Simulation summary

With the study of a defect (r2SCAN+rVV10, against HSE06's band edges), we obtain for interstitial Fe in InGa7Sb8 (space group F-43m) a mid-gap defect formation energy in the most favourable chemical-potential limit of 2.31 eV and a midgap interstitial formation energy E_form relative to the elemental phase of 2.26 eV.
With the study of a defect (r2SCAN+rVV10, against HSE06's band edges), we obtain for a hydrogen interstitial defect (H_i) in 3R-MoSe2 a mid-gap defect formation energy in the most favourable chemical-potential limit of 1.66 eV.
With the study of a defect (r2SCAN+rVV10, against HSE06's band edges), we obtain for phosphorus at the selenium position (P_Se) in alpha-As2Se3 a mid-gap defect formation energy in the most favourable chemical-potential limit of 0.96 eV.
With the study of a defect (r2SCAN+rVV10, against HSE06's band edges), we obtain for arsenic at the sulfur position (As_S) in MoS2 (space group P63/mmc, No. 194) a mid-gap defect formation energy in the most favourable chemical-potential limit of 0.32 eV.
With the study of a defect (r2SCAN, against HSE06's band edges), we obtain for a sodium interstitial defect (Na_i) in ZrSiO4 (space group I41/amd, No. 141) a mid-gap defect formation energy in the most favourable chemical-potential limit of 1.67 eV and a midgap interstitial formation energy E_form relative to the elemental phase of 0.89 eV.
With the study of a defect (r2SCAN, against HSE06's band edges), we obtain for interstitial N in δ′-SrSiO3 (space group P21/c) a mid-gap defect formation energy in the most favourable chemical-potential limit of 5.00 eV and a midgap interstitial formation energy E_form relative to the elemental phase of 3.97 eV.
Calculations on tungsten at the phosphorus position (W_P) in Sr2AuP (space group P21/m, No. 11) with the study of a defect (r2SCAN+rVV10, against HSE06's band edges) yield a mid-gap defect formation energy in the most favourable chemical-potential limit of 5.26 eV.
With the study of a defect (r2SCAN, against HSE06's band edges), we obtain for an iron interstitial defect (Fe_i) in c-Zr3N4 a mid-gap defect formation energy in the most favourable chemical-potential limit of 5.58 eV and a midgap interstitial formation energy E_form relative to the elemental phase of 5.28 eV.
Calculations on interstitial Ni in monoclinic HfO2 (space group P21/c) with the study of a defect (r2SCAN, against HSE06's band edges) yield a mid-gap defect formation energy in the most favourable chemical-potential limit of 2.16 eV and a midgap interstitial formation energy E_form relative to the elemental phase of 2.16 eV.
Calculations on a nickel interstitial defect (Ni_i) in Mg2GeO4 (space group Fd-3m, No. 227) with the study of a defect (r2SCAN, against HSE06's band edges) yield a mid-gap defect formation energy in the most favourable chemical-potential limit of 3.97 eV and a midgap interstitial formation energy E_form relative to the elemental phase of 3.97 eV.
With the study of a defect (r2SCAN+rVV10, against HSE06's band edges), we obtain for interstitial C in CsBiHgSe3 (space group Cmcm) a mid-gap defect formation energy in the most favourable chemical-potential limit of 3.58 eV and a midgap interstitial formation energy E_form relative to the elemental phase of 3.58 eV.
With the study of a defect (r2SCAN+rVV10, against HSE06's band edges), we obtain for Cr on Sn's site in Cd2Sn2SbAs3 (space group C2) a mid-gap defect formation energy in the most favourable chemical-potential limit of 1.47 eV and a formation energy of the defect on its preferred site (Fermi level at midgap, most favourable chemical potentials) of 1.47 eV.